{"formula": "Cd3Zn3SeTe5", "sg": "P3m1", "case": "neutral Cd-on-Te antisite defect (site 5 of 5), supercell size: 36 atoms", "xc": "vdW-DF", "calculated largest energy gap near the Fermi level [eV]": 0.280, "calculated energy separation between the highest filled and lowest empty states [eV]": 0.280}
{"formula": "NbVN2", "sg": "Imm2", "xc": "MACE-MPA-0 (machine-learned potential)", "remark": "without LO-TO splitting", "highest Γ-point phonon frequency [1/cm]": 530}
{"formula": "InPd4Sb3", "sg": "Imm2", "xc": "PBEsol+DMFT", "calculated band gap E_g [eV]": 0.0}
{"formula": "MgCd5Se4Te2", "sg": "P3m1", "case": "Bi substituting for Se (site 3 of 4), 1 in 12", "xc": "r2SCAN meta-GGA", "remark": "doubtful: the moment doesn't fit the electron count, so bands are partly filled on this k-mesh", "total spin moment per cell [μ_B]": 0.747, "highest spin magnetic moment among all atomic sites [μ_B]": 0.247}
{"formula": "CaSnO3", "case": "(110) slab, ~12 Å thick, indexed on the ordered crystal's axes", "xc": "HISS", "ionisation energy [eV]": 7.3}
{"formula": "(110)-oriented baddeleyite-type TaNO surface", "case": "film thickness 10.5 Å", "xc": "DFT (PBEsol)", "conduction band minimum below the vacuum level [eV]": 3.7}
{"formula": "Ti2Pt9In", "sg": "P4/mmm", "case": "neutral vacancy on the Ti sublattice, pure-element reservoirs, 24-atom supercell", "xc": "DFT (PBEsol)", "formation energy [eV]": 4.5}
{"formula": "(001)-oriented PtBiS surface", "sg": "P2_13", "case": "film thickness 12.6 Å", "xc": "r2SCAN+SOC", "mean density of states in a window of roughly ±0.2 eV centred on E_F [states/eV per atom]": 0.249}